PBE predicts that Mo2IrCu (Pmm2) (at 8 GPa) has a Fermi-level density of states of 0.671 states/eV per atom and an average vF of 4.080 10⁵ m/s.

PBEsol gives CoPt4Ni3 (P4mm, no. 99) a ΔEf of -0.04 eV/atom.

PBE gives In8HfSiO16 (P-1, no. 2) (P = 6 GPa) an electron effective mass m* of 0.23 mₑ.

vdW-DF-cx gives MnNiC2O6 (R-3, no. 148) (using the CoNiC2O6 cell parameters) a net spin moment of 0.30 μB/atom.